Simulation summary

amorphous indium-gallium oxide (1:5 In:Ga), O atom (bonded to 3 Ga; 3.80 Å from the defect) at an O vacancy with one H 2.2 Å away (charge -1; as H on metal; the missing O was bonded to 3 Ga; the metals nearest to the vacant site are Ga at 1.5 Å, Ga at 1.6 Å, Ga at 2.2 Å, In at 3.2 Å and Ga at 3.4 Å) by HSE06 on r2SCAN geometries (remark: such values missed their lab check; a learned potential made the glass; metals trap two of the electrons, and in HSE06 such forms are almost never as stable as charge +1) => oxygen-17 quadrupolar coupling C_Q -5.53 MHz
amorphous gallium-zinc oxide (1:5 Ga:Zn), O atom (bonded to 1 Ga and 3 Zn; 3.32 Å from the defect) at interstitial H (charge -1; as a hydroxyl; nearest metals Zn at 2.3 Å, Zn at 2.4 Å, Zn at 2.6 Å, Ga at 2.6 Å and Zn at 2.6 Å) by HSE06 on r2SCAN geometries (remark: such values missed their lab check; a learned potential made the glass; metals trap two of the electrons, and in HSE06 such forms are almost never as stable as charge +1; includes a lasting rearrangement of the glass) => oxygen-17 quadrupolar coupling C_Q -1.25 MHz
amorphous indium-zinc oxide (2:1 In:Zn), O atom (bonded to 3 In and 1 Zn; 3.57 Å from the defect) (the higher in coupling of 2 such) at an O vacancy (charge +2; the missing O was bonded to 3 In; nearest metals In at 2.0 Å, In at 2.5 Å, In at 3.4 Å, In at 3.5 Å and In at 3.7 Å) by HSE06 on r2SCAN geometries (remark: such values missed their lab check; a learned potential made the glass) => oxygen-17 quadrupolar coupling C_Q 3.67 MHz
amorphous In-Ga-Zn oxide (In:Ga:Zn = 5:1:6), O atom (bonded to 1 In and 3 Zn; 3.43 Å from the defect) at an O vacancy (charge +2; the missing O was bonded to 4 Zn; nearest metals Zn at 2.0 Å, Zn at 2.1 Å, Zn at 2.1 Å, Zn at 2.3 Å and Ga at 3.3 Å) by LAK on r2SCAN geometries (remark: such values missed their lab check; a learned potential made the glass; the sign means little, as η is near 1) => oxygen-17 quadrupolar coupling C_Q 1.58 MHz
amorphous In-Ga-Zn-O (In:Ga:Zn = 2:1:3), O atom (bonded to 1 In and 2 Zn; to 2 In and 2 Zn without the defect; 3.00 Å from the defect) at an O vacancy holding one H (charge +1; as H on metal; the missing O was bonded to 1 Ga and 3 Zn; nearest metals Zn at 1.8 Å, Zn at 2.0 Å, Zn at 2.3 Å, Ga at 2.9 Å and Zn at 3.4 Å) by DFT-r2SCAN (remark: such values missed their lab check; a learned potential made the glass) => oxygen-17 quadrupolar coupling C_Q 2.78 MHz, electric-field-gradient (EFG) asymmetry η 0.03
amorphous In-Ga-Zn-O (In:Ga:Zn = 10:1:1), O atom (bonded to 3 In; 3.51 Å from the defect) at an O vacancy holding two H (charge 0; as two H on metals; the missing O was bonded to 2 In and 1 Ga; nearest metals In at 1.8 Å, In at 2.1 Å, Ga at 2.9 Å, In at 3.2 Å and In at 3.5 Å) by LAK on r2SCAN geometries (remark: such values missed their lab check; a learned potential made the glass) => oxygen-17 quadrupolar coupling C_Q 4.61 MHz
amorphous indium-gallium oxide (1:2 In:Ga), O atom (bonded to 1 In and 2 Ga; 3.72 Å from the defect) at interstitial H (charge -1; as a hydroxyl; nearest metals Ga at 2.5 Å, In at 2.7 Å, Ga at 2.8 Å, Ga at 3.0 Å and In at 3.1 Å) by DFT-r2SCAN (remark: such values missed their lab check; a learned potential made the glass; metals trap two of the electrons, and in HSE06 such forms are almost never as stable as charge +1) => oxygen-17 quadrupolar coupling C_Q 5.62 MHz, electric-field-gradient (EFG) asymmetry η 0.20
amorphous gallium-zinc oxide (2:1 Ga:Zn), O atom (bonded to 3 Ga at 1.83 to 1.96 Å), melt-quench model no. 6, without defects by LAK on r2SCAN geometries (remark: such values missed their lab check; a learned potential made the glass) => oxygen-17 quadrupolar coupling C_Q 5.17 MHz
amorphous gallium-zinc oxide (5:1 Ga:Zn), O atom (bonded to 3 Ga; 2.59 Å from the defect) at interstitial H (charge -1; as H on metal; nearest metals Zn at 1.7 Å, Ga at 1.7 Å, Zn at 2.5 Å, Ga at 2.9 Å and Ga at 3.1 Å) by LAK on r2SCAN geometries (remark: such values missed their lab check; a learned potential made the glass; usually not the lowest form at this charge) => oxygen-17 quadrupolar coupling C_Q 4.29 MHz
amorphous In-Ga-Zn oxide (In:Ga:Zn = 2:3:1), O atom (bonded to 2 In and 1 Zn; 2.88 Å from the defect) at an O vacancy (charge +2; the missing O was bonded to 2 Ga and 1 Zn; nearest metals Ga at 2.0 Å, Zn at 2.1 Å, Zn at 2.7 Å, Ga at 3.2 Å and Ga at 3.2 Å) by DFT-r2SCAN (remark: such values missed their lab check; a learned potential made the glass; includes a lasting rearrangement of the glass) => oxygen-17 quadrupolar coupling C_Q 6.47 MHz, electric-field-gradient (EFG) asymmetry η 0.65
amorphous In-Zn oxide (In:Zn = 1:5), O atom (bonded to 1 In and 3 Zn; 3.13 Å from the defect) at an O vacancy (charge 0; the missing O was bonded to 4 Zn; nearest metals Zn at 1.7 Å, Zn at 1.7 Å, Zn at 1.8 Å, Zn at 2.4 Å and Zn at 3.2 Å) by DFT-r2SCAN (remark: such values missed their lab check; a learned potential made the glass; the sign means little, as η is near 1) => oxygen-17 quadrupolar coupling C_Q 1.85 MHz, electric-field-gradient (EFG) asymmetry η 0.97
amorphous indium-zinc oxide (1:3 In:Zn), O atom (bonded to 3 In and 1 Zn at 1.92 to 2.28 Å), melt-quench model no. 7, without defects by r2SCAN with semicore states (remark: such values missed their lab check; a learned potential made the glass) => oxygen-17 quadrupolar coupling C_Q -1.77 MHz
amorphous In-Ga-Zn-O (In:Ga:Zn = 3:2:1), O atom (bonded to 1 In, 1 Ga and 2 Zn; 2.44 Å from the defect) at an O vacancy (charge +2; the missing O was bonded to 1 In and 2 Ga; nearest metals In at 2.3 Å, Ga at 2.3 Å, Ga at 2.4 Å, In at 2.9 Å and In at 3.4 Å) by LAK on r2SCAN geometries (remark: such values missed their lab check; a learned potential made the glass; includes a lasting rearrangement of the glass) => oxygen-17 quadrupolar coupling C_Q -3.75 MHz
amorphous In-Ga-Zn-O (In:Ga:Zn = 1:3:6), O atom (bonded to 1 Ga and 3 Zn; 2.47 Å from the defect) at an O vacancy with one H 4.2 Å away (charge -1; as H on metal; the missing O was bonded to 1 Ga and 3 Zn; the metals nearest to the vacant site are Zn at 1.4 Å, Zn at 1.4 Å, Zn at 1.6 Å, Zn at 3.4 Å and Zn at 3.4 Å) by LAK on r2SCAN geometries (remark: such values missed their lab check; a learned potential made the glass; metals trap two of the electrons, and in HSE06 such forms are almost never as stable as charge +1; the sign means little, as η is near 1) => oxygen-17 quadrupolar coupling C_Q 3.77 MHz
amorphous indium-gallium oxide (2:1 In:Ga), O atom (bonded to 2 In and 1 Ga at 1.87 to 2.13 Å), melt-quench model no. 6, without defects by LAK on r2SCAN geometries (remark: such values missed their lab check; a learned potential made the glass) => oxygen-17 quadrupolar coupling C_Q 4.51 MHz
amorphous In-Ga-Zn oxide (In:Ga:Zn = 1:3:2), O atom (bonded to 3 Ga; 3.21 Å from the defect) at an O vacancy with one H 2.5 Å away (charge -1; as H on metal; the missing O was bonded to 2 In, 1 Ga and 1 Zn; the metals nearest to the vacant site are In at 1.8 Å, In at 1.9 Å, Ga at 2.3 Å, Zn at 2.5 Å and Zn at 3.7 Å) by LAK on r2SCAN geometries (remark: such values missed their lab check; a learned potential made the glass; metals trap two of the electrons, and in HSE06 such forms are almost never as stable as charge +1) => oxygen-17 quadrupolar coupling C_Q 5.00 MHz